{"compound": "sulphur trioxide", "space_group": "#40", "method": "r2SCAN+D3(BJ)", "theoretical minimum direct energy gap [eV]": 5.311}